First-principles data

Formula, Symmetry, System, experimental value, Theory, Result
K2SrCdCl6, Fm-3m, -, -, PBEsol, lowest Γ-point phonon frequency excluding acoustic modes (imaginary reported as negative) -66.54 cm-1; average ε∞ 2.768; directionally averaged long-wavelength refractive index 1.664; birefringence (ne − no) 0.000
Ca2OsO6, P-3, -, -, r2SCAN, lowest Γ-point phonon frequency excluding acoustic modes (imaginary reported as negative) 101.5 cm-1
hexagonal lanthanum oxide, -, +3% [11-20] uniaxial strain, "unstrained La2O3 (P-3m1): electronic permittivity 4 (from refractive index squared), refractive index 2", PBEsol+D3(BJ), lowest Γ-point phonon frequency excluding acoustic modes (imaginary reported as negative) 108.5 cm-1; average ε∞ 4.925; directionally averaged long-wavelength refractive index 2.219
MoSi2-type Au2Al, I4/mmm, -, -, optB88-vdW, lowest Γ-point phonon frequency excluding acoustic modes (imaginary reported as negative) 77.87 cm-1
ZrTi2AgN, P4/mmm, +2% [110] uniaxial strain, -, r2SCAN, lowest Γ-point phonon frequency excluding acoustic modes (imaginary reported as negative) 117.7 cm-1
CAS2, P-3, -, -, AM05, lowest Γ-point phonon frequency excluding acoustic modes (imaginary reported as negative) 113.8 cm-1
Na2YBiO4, P2/m, -, -, r2SCAN, lowest Γ-point phonon frequency excluding acoustic modes (imaginary reported as negative) 35.42 cm-1; average ε∞ 4.183; directionally averaged long-wavelength refractive index 2.045
Ba3In2As3P, C2, under 2 GPa, -, PBEsol, lowest Γ-point phonon frequency excluding acoustic modes (imaginary reported as negative) 41.20 cm-1
KNa2LaI6, R3, +0.5% isotropic strain within the (0001) plane, -, PBEsol, lowest Γ-point phonon frequency excluding acoustic modes (imaginary reported as negative) 26.89 cm-1; average ε∞ 3.535; directionally averaged long-wavelength refractive index 1.880; birefringence (ne − no) 0.008
Cd2STe, R-3m, under 2 GPa, -, LDA, lowest Γ-point phonon frequency excluding acoustic modes (imaginary reported as negative) 72.02 cm-1
Pd8Te, I4/mmm, -, -, r2SCAN, lowest Γ-point phonon frequency excluding acoustic modes (imaginary reported as negative) 62.80 cm-1
CoAl2, I4/mmm, -, -, optPBE-vdW, lowest Γ-point phonon frequency excluding acoustic modes (imaginary reported as negative) 220.2 cm-1
In4GaP2Sb3, R3m, -2% isotropic strain within the (0001) plane, -, r2SCAN, lowest Γ-point phonon frequency excluding acoustic modes (imaginary reported as negative) 27.29 cm-1
IrGe2, P6/mmm, -, -, PET-OMat-S (machine-learned potential), lowest Γ-point phonon frequency excluding acoustic modes (imaginary reported as negative) -102.3 cm-1
Y2InCu3O6, C2/m, under 4 GPa, -, PBEsol, lowest Γ-point phonon frequency excluding acoustic modes (imaginary reported as negative) -41.17 cm-1; average ε∞ 5.278; directionally averaged long-wavelength refractive index 2.297
Ga2AlBAs4, R3m, -, -, r2SCAN, "lowest Γ-point phonon frequency excluding acoustic modes (imaginary reported as negative) 56.19 cm-1; Tr(κL)/3 at 300 K 20.58 W m⁻¹ K⁻¹; basal-plane (⊥ c) lattice thermal conductivity at T = 300 K 22.19 W m⁻¹ K⁻¹; mean phonon thermal conductivity κph at 300 K, excluding phonon-isotope scattering 20.94 W m⁻¹ K⁻¹"